Formula  Space group  System  Theory  Remark  Result
non-crystalline In–Ga–Zn oxide with [In]:[Ga]:[Zn] = 3:2:1  -  O atom (bonded to 3 In and 1 Zn at 2.01 to 2.29 Å), quenched structure 6, no defects  r²SCAN  such values missed their lab check; a learned potential made the glass  ¹⁷O quadrupolar coupling constant C_Q 1.42 MHz; EFG tensor asymmetry 0.83
zinc-blende InP  -  Au_{In}, charge +1, spin 3/2, about Td symmetry, nucleus: Au with 4 P at 2.45 to 2.46 Å, part of the defect and with the most spin  HSE  transition-metal guests' couplings missed their lab check; the ground state is unsure; the orbital term is left out, and may be large  ¹⁹⁷Au isotropic hyperfine coupling constant -62.8 MHz; ¹⁹⁷Au anisotropic hyperfine coupling b (A∥ = a + 2b) 0.00 MHz
ferroelectric orthorhombic HfO2  -  nearest-neighbor Sc_{Hf}–Al_{Hf} pair, charge -1, spin 1/2, about C1 symmetry, nucleus: Hf with 7 O at 2.05 to 2.25 Å, 3.61 Å from the atom with the most spin  HSE  this charge is never the stable one; the electron may be partly the host's own; the isotropic part lacks core polarization  isotropic hyperfine coupling constant of ¹⁷⁷Hf -6.58 MHz; ¹⁷⁷Hf anisotropic hyperfine parameter b (A∥ = a + 2b) 0.23 MHz
W2C  P-31m  Pt diffusion via vacancies, W sublattice, paired with V_W, rich limits at the elemental references or the onset of spontaneous vacancy formation, other compounds not considered  optB86b-vdW on r2SCAN geometries  the same calculation in r2SCAN missed its lab check; diffusion in real samples may be far faster  diffusion activation energy at the equilibrium vacancy concentration under W-rich conditions 4.24 eV; diffusion activation energy at the equilibrium vacancy concentration under C-rich conditions 4.16 eV
splitting of surface-bound N2H4 into 2 surface-bound NH2 fragments on the (111) face of iridium already carrying 2.9 CH2CHCH2 per square nanometer  -  cell cross-section 1.03 nm^2  optB88-vdW//rev-vdW-DF2  the same calculation in rev-vdW-DF2 missed its lab check on clean surfaces' barriers; the layer rearranges into a higher form than its reference, and a lower one may exist; any barrier to entering the layer is left out  Ea,app (from the gas-phase reactant) -0.84 eV
non-crystalline In–Ga–Zn oxide with [In]:[Ga]:[Zn] = 1:3:6  -  Ga atom (bonded to 4 O at 1.82 to 1.89 Å) (the higher in coupling of 2 such), quenched structure 7, no defects  r²SCAN  such values missed their lab check; a learned potential made the glass  C_Q(⁷¹Ga) 17.0 MHz; EFG tensor asymmetry 0.43
aluminum- and gadolinium-doped Pca2_1 HfO2 with the two dopants on 6.25% and 6.25% of the cation sites respectively and 3.12% of the O sites vacant for charge compensation  -  zero external stress, single Hf28Al2Gd2O62 SQS cell, lowest-lying free (unconstrained) switching path found, 32-f.u. cell  HSE06 on r2SCAN+rVV10 geometries  the polar phase is strongly distorted; the saddle is unconfirmed; 4f levels left out  theoretical band gap Eg (at the transition state) 5.3 eV
oxygen vacancy (V_O) in amorphous indium silicon oxide with In:Si = 14:1  -  O site adjacent to 3 × In, average of 4 such sites  HSE  a learned potential made the glass; not checked against measurements  lowest single-hop vacancy migration barrier, charge +2 0.30 eV
Al vacancy near the interface of SiO2 on the polar faces of Al0.25Ga0.75N  -  IF 1, metal-face (0001) Al0.25Ga0.75N against SiO2, depth 5.9 Å in Al0.25Ga0.75N, NN: 4 N  HISS  one site in one model; a metastable level in HSE06; the defect moves or rebonds away from this site; not converged with the cell's size; a broken-symmetry spin state; the same calculation in HSE06 missed its lab check  E(+2/+1) − EV, with EV of Al0.25Ga0.75N 1.13 eV
Cu  Fm-3m  randomly distributed Mo_Cu substitutional defects, c = 5.8/100 per lattice site, FM starting guess, static ions, averaged over current directions  PBEsol + Kubo-Greenwood  relaxed without spin  residual resistivity ρ_↑ of the spin channel parallel to the initial magnetic moments 180 μΩ·cm; single-spin-channel residual resistivity ρ0 (spin antiparallel to the initial magnetisation) 180 μΩ·cm
Ca/Sn co-substituted wurtzite AlN with cation-site fractions of 25% Ca and 25% Sn  -  no applied stress, one quasirandom Al24Ca12Sn12N48 supercell, single-domain homogeneous reversal by way of the h-BN-type structure  r2SCAN+rVV10  not checked against measurements  polarization switching barrier 207.0 meV per formula unit; ΔE(reversed − initial), same dopant site occupancy -3.4 meV per formula unit; ½ΔP on switching, c-axis component 109.4 μC cm⁻²
polar orthorhombic (Pca21) ZrO2 with Ca on 6.25% of the cation sites and Mo on 6.25% of the cation sites  -  stress-free, one quasi-random Zr28Ca2Mo2O64 cell, uniform polarization reversal through the tetragonal structure  GGA-PBEsol  the same calculation in r2SCAN+rVV10 missed its lab check; probably an upper bound; real films switch at far lower fields  theoretical intrinsic coercivity from the steepest slope of the polarization-reversal path, forward 8.1 MV/cm; backward-switching intrinsic Ec, from the steepest gradient of the energy–polarization path 9.1 MV/cm
ordered Mg0.25Zn0.75Se  P-43m  Zn-site vanadium, atomically ordered alloy  r²SCAN  -  number of unpaired electrons per defect of charge +1 2; number of unpaired electrons per defect of charge 0 3; on-site magnetic moment of V in the +1 charge state, integrated over the PAW sphere 1.93 μB; on-site magnetic moment of V in the 0 charge state, integrated over the PAW sphere 2.55 μB
fully passivated Si(100)-2×1 with one OH on each dimer atom along one side of the row and one H on each along the other  -  band of the Si-H stretch of SiH bonded to three Si (one mode per cell) at the reacting site after the step O-H* + O-HfCl3* → (O)2HfCl2* + HCl (earlier: HfCl4 binds at O-H and loses Cl as HCl), supercell cross-section 1.2 nm²  r2SCAN+rVV10  not checked against measurements; the product may have lower forms  integrated IR absorption intensity per cell, polarised along the surface normal 12 km/mol
reactant complex of the gas-phase oxidative addition Rh(acac)(cod) + CH3OH → RhH(CH3O)(acac)(cod)  -  singlet; acac: acetylacetonate, cod: 1,5-cyclooctadiene  ωB97X-D3(BJ)  -  molar entropy at 298 K and 1 bar referenced to the isolated reactants -146.2 J/(mol K); q_Hirshfeld (first reactant fragment) 0.07 e
SiCl4* → SiCl3* + Cl* step on Si-terminated Mo3Si(110) at a CO precoverage of 3.0 nm⁻²  -  cell cross-section 1.35 nm^2  RPBE//rev-vdW-DF2  DFT didn't follow the whole path; the clean surface's value is doubtful  ETS(covered) − ETS(clean), both relative to the gas phase 0.08 eV